migration of Si atoms along the symmetric Σ7 [1̄11] tilt grain boundary on the (321) plane in fcc Al | r2SCAN meta-GGA (remark: this method missed its lab check) | energy of Si in the substitutional position above its ground-state configuration there: 0.00 eV | E(Si_Al + V_Al pair) − E(most stable Si state there): 0.33 eV | ΔE of the Si interstitial or interstitialcy vs. the most stable Si configuration there: 0.25 eV